DFT results

| formula | space group | system | functional | energy of substitution [eV] |
|---|---|---|---|---|
| SrPtZn | P-6m2 | In substituting for Zn, 1 in 8 | r²SCAN+rVV10 | 0.11 |
| V2GaC | P63/mmc | Bi substituting for Ga, 1 in 8 | PBEsol | 1.91 |
| SrLa2S2F4 | I4/mmm | tellurium substituting for sulfur, substituted fraction x = 1/8 | HSE06 | 1.87 |
| ilmenite-type zinc metagermanate | - | chromium substituting for zinc, substituted fraction x = 1/8 | PBEsol | 0.82 |